Calculated properties

* La4P2Br3 (P-3m1): r2SCAN phonon-limited resistivity at 300 K along the most conductive direction (r2SCAN) 47.32 uOhm cm, resistivity anisotropy ρ_max/ρ_min (r2SCAN) 456.80, r2SCAN electron-phonon resistivity at 77 K in the Ziman approximation 13.30 uOhm cm, r2SCAN phonon-limited TCR at 300 K 0.353 % per K, Drude momentum relaxation time at T = 300 K calculated with r²SCAN 11.3 fs, r2SCAN plasma frequency 2.48 eV
* La3Ni2B2N3 (I4/mmm): r2SCAN phonon-limited resistivity at 300 K along the most conductive direction (r2SCAN) 21.72 uOhm cm, resistivity anisotropy ρ_max/ρ_min (r2SCAN) 3.29, r2SCAN electron-phonon resistivity at 77 K in the Ziman approximation 2.79 uOhm cm, r2SCAN phonon-limited TCR at 300 K 0.419 % per K, Drude momentum relaxation time at T = 300 K calculated with r²SCAN 9.7 fs, r2SCAN plasma frequency 4.22 eV
* YPd (Cmcm): r2SCAN phonon-limited resistivity at 300 K along the most conductive direction (r2SCAN) 10.88 uOhm cm
* Hf3InC2 (P63/mmc): r2SCAN phonon-limited resistivity at 300 K along the most conductive direction (r2SCAN) 12.66 uOhm cm, resistivity anisotropy ρ_max/ρ_min (r2SCAN) 5.36, resistivity due to phonon scattering at 77 K, calculated with Ziman's formula 2.58 uOhm cm, r2SCAN phonon-limited TCR at 300 K 0.397 % per K, Drude momentum relaxation time at T = 300 K calculated with r²SCAN 20.3 fs, r2SCAN plasma frequency 3.73 eV
* Hf3GeC2 (P63/mmc): r2SCAN phonon-limited resistivity at 300 K along the most conductive direction (r2SCAN) 16.70 uOhm cm, resistivity anisotropy ρ_max/ρ_min (r2SCAN) 1.37, r2SCAN electron-phonon resistivity at 77 K in the Ziman approximation 2.99 uOhm cm, r2SCAN phonon-limited TCR at 300 K 0.384 % per K, Drude momentum relaxation time at T = 300 K calculated with r²SCAN 11.2 fs, r2SCAN plasma frequency 4.88 eV
* Ti5VC5 (C2/m): r2SCAN phonon-limited resistivity at 300 K along the most conductive direction (r2SCAN) 29.14 uOhm cm
* HoCoGe3 (Cmmm): r2SCAN phonon-limited resistivity at 300 K along the most conductive direction (r2SCAN) 41.51 uOhm cm
* ZrNbN (P4/nmm): r2SCAN phonon-limited resistivity at 300 K along the most conductive direction (r2SCAN) 21.75 uOhm cm
* Cu5ZnP (P4/mmm): r2SCAN phonon-limited resistivity at 300 K along the most conductive direction (r2SCAN) 10.23 uOhm cm, resistivity anisotropy ρ_max/ρ_min (r2SCAN) 1.00, r2SCAN electron-phonon resistivity at 77 K in the Ziman approximation 1.68 uOhm cm, r2SCAN phonon-limited TCR at 300 K 0.364 % per K, Drude momentum relaxation time at T = 300 K calculated with r²SCAN 10.7 fs, r2SCAN plasma frequency 6.68 eV
* Th2C3 (I-43d): r2SCAN phonon-limited resistivity at 300 K along the most conductive direction (r2SCAN) 128.22 uOhm cm
* Zr8Sn4CN3 (P-3m1): r2SCAN phonon-limited resistivity at 300 K along the most conductive direction (r2SCAN) 15.42 uOhm cm
* Ti3SiC2 MAX phase: r2SCAN phonon-limited resistivity at 300 K along the most conductive direction (r2SCAN) 17.21 uOhm cm, resistivity anisotropy ρ_max/ρ_min (r2SCAN) 1.34, r2SCAN electron-phonon resistivity at 77 K in the Ziman approximation 1.69 uOhm cm, r2SCAN phonon-limited TCR at 300 K 0.440 % per K, Drude momentum relaxation time at T = 300 K calculated with r²SCAN 14.2 fs, r2SCAN plasma frequency 4.28 eV
* Y6BeSe5 (C2/m): r2SCAN phonon-limited resistivity at 300 K along the most conductive direction (r2SCAN) 29.31 uOhm cm
* BaCu2As2 (I4/mmm): r2SCAN phonon-limited resistivity at 300 K along the most conductive direction (r2SCAN) 40.92 uOhm cm
* Hf5Sn3B (P6_3/mcm): r2SCAN phonon-limited resistivity at 300 K along the most conductive direction (r2SCAN) 32.98 uOhm cm, resistivity anisotropy ρ_max/ρ_min (r2SCAN) 3.61, r2SCAN electron-phonon resistivity at 77 K in the Ziman approximation 11.94 uOhm cm, r2SCAN phonon-limited TCR at 300 K 0.362 % per K, Drude momentum relaxation time at T = 300 K calculated with r²SCAN 9.9 fs, r2SCAN plasma frequency 2.79 eV
* Sc4GaS3 (I4/mmm): r2SCAN phonon-limited resistivity at 300 K along the most conductive direction (r2SCAN) 23.12 uOhm cm
* YAg4Al2 (I4/mmm): r2SCAN phonon-limited resistivity at 300 K along the most conductive direction (r2SCAN) 18.84 uOhm cm
* Zr4BN3 (Pm-3m): r2SCAN phonon-limited resistivity at 300 K along the most conductive direction (r2SCAN) 23.18 uOhm cm